Calculated properties

Calculations on the reaction SiH3N(C(CH3)(NCH(CH3)2))(CH(CH3)2)* → SiH2N(C(CH3)(NCH(CH3)2))(CH(CH3)2)* + H* on Ni-terminated δ-Ni2Si(100) (axes b < a < c) with RPBE//rev-vdW-DF2 (remark: not checked against measurements) yield a reaction energy relative to isolated adsorbed species, without coadsorbate interactions of -0.40 eV. With rev-vdW-DF2, we obtain for SiFCH₃* → SiCH₃* + F* on the Si-terminated TaSi₂(101̄2) surface (remark: this method missed its lab check; the surface itself rearranges) a barrier height from the adsorbed reactant to the transition state of 0.22 eV. Calculations on the gas-phase dissociative ionization e⁻ + Ta(NtBu)F3 → TaF3 + NtBu⁺ (rearranged) + 2 e⁻ with PBE0-D3(BJ)//ωB97X-D3(BJ) (remark: not checked against measurements) yield a thermodynamic threshold (T = 0 K) of 11.79 eV. With scalar-relativistic r2SCAN, we obtain for a two-atom system of uncharged K and Lu in free space (most stable electronic state found within the spin-unrestricted approach) a net number of unpaired spins at a separation of 3 Å of 2 and a net number of unpaired spins at a separation of 3.25 Å of 2. Calculations on Mg at the coincidence interface of Cu(111) with Ti-terminated TiN(111) (one solute atom per 0.66 nm², matched at 4:3 surface cells, rotated by 30°, TiN strained by -2.4% and -2.4%) with DFT-PBEsol (remark: the same calculation in r2SCAN missed its lab check; an idealized interface, with no sites tried inside the TiN; the conductor would break within itself first) yield a change in ideal work of separation per segregant atom, Rice-Wang thermodynamic model, segregant on the Cu fracture surface (negative if embrittling) of -0.61 eV. Calculations on CO₂ dissociation to CO + O on Ir(111) with 5.8 preadsorbed CO per nm² (supercell area of 1.03 nm²) with optB88-vdW//rev-vdW-DF2 (remark: not checked against measurements) yield a reaction energy relative to isolated adsorbed species, without coadsorbate interactions of -0.42 eV. With PBEsol ΔSCF on r2SCAN+rVV10 geometries, we obtain for a C atom (bonded to 2 C and O) of intact adsorbed hexafluoroacetylacetone (enol) on Mo(110)-(2×1) with 0.5 ML of O in threefold hollow sites (surface coverage 0.89 nm⁻²) (remark: its lab check passed, but had no case like this; at best metastable, as a reacted form is lower) a C 1s BE (vs. E_F, one-point calibration to experiment) of 285.95 eV. Calculations on a Pca2_1 HfO₂ (001) slab in vacuum (6 cation layers) (P ∥ c, 1×2 cell, 1 O²⁻ moved (P− face → P+ face) per 52 Å²) with HSE06 on r2SCAN+rVV10 geometries (remark: not checked against measurements; rough, as the bare film leaves this phase) yield a ΔE per added surface charge pair vs. the bare slab (ΔE < 0 is favorable) of 3.222 eV. Calculations on C on Si's site next to F on O's site in α-quartz SiO2 [P3221] (in its lowest form at each charge) with DFT-HSE06 (remark: depends on the cell's size; not checked against measurements) yield a relaxation volume ΔV_rel of the -1 charge state, Fermi energy at the valence band edge of -38.3 Å^3, a V_rel (q = -1, E_F = CBM) of -55.1 Å^3, a dE_f/dε_∥ ((001) biaxial strain, tension positive, charge state -1, E_F = E_VBM) of 139 meV/%, a minimum ∂E_form/∂ε over orientations, uniaxial tension along [100] with lateral relaxation, charge state -1, Fermi level at E_v of -2 meV/% and a maximum strain derivative of the defect formation energy over orientations, uniaxial tension along [100], charge state -1, Fermi level at the VBM of 134 meV/%. With optB88-vdW//rev-vdW-DF2, we obtain for the reaction Ru(Me-amd)2* + O* → Ru(CH3NC(CH3)NCH2)(Me-amd)* + OH* on Ru(10-11) (Me-amd: N,N'-dimethylacetamidinate) (remark: the same calculation in rev-vdW-DF2 missed its lab check) an activation energy relative to the separately adsorbed reactants of 1.25 eV. With DFT-r2SCAN, we obtain for interstitial Pd in zinc-blende GeSi [F-43m] a Bader charge on Pd for defect charge state q = 0 of -0.45 e. With r2SCAN+rVV10, we obtain for wz-GaN with Ge and compensating vacancies on 12.5% and 4.17% of the cation lattice sites, respectively (zero stress, single Ga₄₀Ge₆N₄₈ SQS, homogeneous polarization switching via the nonpolar h-BN-like phase) a mean anion displacement relative to the cations of 1.270 Å and an average dynamical charge per anion along the switching path of -2.98 e. Calculations on gaseous RuO2I (name: iododioxoruthenium) with ωB97M-V//ωB97X-D3(BJ) (remark: not checked against measurements) yield a vertical ionization energy of 9.86 eV and an EA (adiabatic) of 3.61 eV. With DFT-r2SCAN, we obtain for (111) cleavage of calcium difluoride [Fm3̄m, no. 225] (cubic fluorite phase, cleavage between two adjacent F planes spaced 1.57 Å apart) (remark: not checked against measurements) an ideal work of separation to form two surfaces relaxed with (1×1) periodicity of 0.993 J m⁻², an ideal work of separation W_sep to create two unrelaxed surfaces of 0.996 J m⁻², a critical cleavage stress σ_c for rigid separation of 8.92 GPa, a critical opening δ_c at peak cohesive stress of 0.36 Å and a rigid W_sep per broken bond of 0.16 eV. Calculations on the gas-phase oxidative addition Ru(C6H6) + CH3OH → RuH(C6H6)(CH3O) with ωB97M-V//ωB97X-D3(BJ) (ωB97X-V for some structures) (remark: this method missed its lab check on activation energies) yield an activation enthalpy ΔH‡ at 298 K for the triplet pathway from isolated reactants of 38.3 kJ/mol. Calculations on the reaction Te (adatom) + As (top layer) → Te (top layer) + As (adatom) (an adatom's exchange into the top layer) on bare GaAs(110) (1.35 nm² supercell) with transition-state theory on rev-vdW-DF2//r2SCAN+rVV10 (remark: not checked against measurements; a spin crossing wasn't calculated; its electronic state is in doubt) yield a decadic logarithm of the kinetic constant for passing over the barrier, k in s⁻¹, at 400 °C of 5.1, a decadic logarithm of the kinetic constant for passing over the barrier, k in s⁻¹, at 550 °C of 6.6 and a decadic logarithm of the kinetic constant for passing over the barrier, k in s⁻¹, at 700 °C of 7.5.